DFT results

In5P3Sb2(100) (Imm2) (8.6 Å film) was studied in DFT-r2SCAN, where its average nearest-neighbor distance ⟨dNN⟩ equals 2.594 angstrom, its geometric slab thickness excluding atomic radii equals 7.577 angstrom and its shortest nearest-neighbor distance equals 2.526 angstrom.
The (10-11) surface of C4Si (R-3m) (4.8 Å film) was studied in DFT-PBEsol, where its average nearest-neighbor distance ⟨dNN⟩ equals 1.519 angstrom, its geometric slab thickness excluding atomic radii equals 5.125 angstrom and its shortest nearest-neighbor distance equals 1.344 angstrom.